formula & symmetry & system & theory & remark & ε(0) \\
\hline
BaPbSO6 & P312 & - & r2SCAN & - & 15.2 \\
Sc3YO6 & R-3 & - & PBEsol & - & 17.7 \\
AgBiF4 & I41/amd & - & r2SCAN & - & 37.8 \\
InAl4P3As2 & R3m & at 1.5 GPa & PBEsol & - & 11.4 \\
YGaO3 & Pcca & - & r2SCAN+D3(BJ)-ATM & - & 20.0 \\
Rb5AuO2Te & P4/mmm & - & PBEsol & - & 8.2 \\
CaBr2Cl2 & P-1 & - & r2SCAN & - & 8.5 \\
Mg2Cd3S4Se & Imm2 & - & PBEsol & - & 8.5 \\
Cd2Mg2S3Se & Amm2 & - & PBEsol & - & 8.2 \\
InAlGa2P4 & Pmm2 & - & PBEsol & - & 12.6 \\
Cd2HgZnS4 & R3m & - & PBEsol & doubtful & 12.5 \\
Sc2S2O6ClF & Pm & - & PBEsol & - & 8.6 \\
KHSe & Ama2 & - & PBEsol & - & 4.9 \\
RbC2O2 & C2/m & in the CsC2O2 lattice & PBEsol & - & 9.2 \\
ScInN2 & R-3m & - & PBEsol & - & 43.0 \\
enargite-type copper(I) tetrathiophosphate & - & -1.6% biaxial strain parallel to (001) & r2SCAN & - & 9.8 \\
KAlSeTe & I212121 & under uniaxial strain of +2.4% in the [010] direction & PBEsol & - & 10.3 \\
Cs2SnP2 & Ibam & - & PBEsol & - & 12.1 \\
BaZnO2 & Cmcm & - & PBEsol & - & 19.5 \\
La3YSe8 & Cm & - & PBEsol & - & 21.0 \\
YGe2TaO8 & I-4m2 & - & r2SCAN+D3(BJ) & - & 14.1 \\
KCuCl2 & R-3m & - & LDA & - & 3.4 \\
TaAsO5 & P4/nmm & -3.6% strain along [110], no Poisson relaxation & r2SCAN & - & 14.1 \\
AcSeCl & F-43m & - & PBEsol & - & 12.6 \\
Sr2GeN2F2 & P-3m1 & - & r2SCAN & - & 6.9 \\
Na2Mg2SbAs & P4/nmm & 2/2 superlattice & PBEsol & doubtful & 19.1 \\
ScSbF6 & C2/m & - & r2SCAN & - & 17.5 \\
Bi2GeO5 & Cmc21 & +2% biaxial strain in the (001) plane & PBEsol & - & 38.1 \\
LiHfIrGe & F-43m & [001]–[110] shear strain: +4.5% & PBEsol & - & 27.1 \\
MoN2 & P6422 & - & PBEsol & doubtful & 55.0 \\
InGaAl2P4 & P-42m & - & r2SCAN & - & 10.7 \\
HgZn5S5Se & P3m1 & - & PBEsol & doubtful & 10.8 \\